Calculated properties

Within GAM, Pd8ON15 (#1) (dopants far apart) (remark: doubtful: it includes the strain energy of another functional's geometry) is found to have an interaction energy of the pair (negative for attraction) of -0.233 eV.